Calculated properties

## Na2Zn2PAs [P-6m2]
DFT-PBEsol results
remark: doubtful
static dielectric constant: 18.9

## Mg2SnSiN4 [I-4]
DFT-r2SCAN results
static dielectric constant: 8.9

## Ba2OBrI [C2/m], on the lattice of Sr2OBrI
DFT-r2SCAN results
static dielectric constant: 6.6

## BeCdO2 [I-42d], at a pressure of 3 GPa
r²SCAN+D3(BJ)-ATM results
static dielectric constant: 11.2

## Cs3Sc2AlSb3H3 [R3]
DFT-PBEsol results
static dielectric constant: 10.6

## MgCd2SeTe2 [P3m1]
DFT-PBEsol results
remark: doubtful
static dielectric constant: 10.5

## TlInTi2O7 [C2]
DFT-r2SCAN results
static dielectric constant: 15.5

## MgCd2HgS4 [Pm], +1.2% uniaxial strain along [001]
DFT-PBEsol results
remark: doubtful
static dielectric constant: 10.5

## Cu2SiS3 [Cmc21], +1.5% equibiaxial strain in (010)
DFT-r2SCAN results
static dielectric constant: 9.8

## KAgF2 [R-3m]
DFT-r2SCAN results
static dielectric constant: 3.9

## BaAgIBr2 [C2/m]
DFT-PBEsol results
static dielectric constant: 8.2

## Zr2Pt2PbSi [R3m]
DFT-PBEsol results
remark: doubtful
static dielectric constant: 22.3

## Ag2Al2STeSe2 [C2], -1% equibiaxial strain in (001)
DFT-r2SCAN results
static dielectric constant: 8.7

## CdMgZnSSe2 [Cc], -1.5% axial strain in the [010] direction
DFT-r2SCAN results
static dielectric constant: 8.4

## zircon-type ScVO4 [I41/amd], at 6 GPa
DFT-r2SCAN results
static dielectric constant: 15.6

## GaAl2P2Sb [Imm2]
DFT-PBEsol results
remark: doubtful
static dielectric constant: 13.2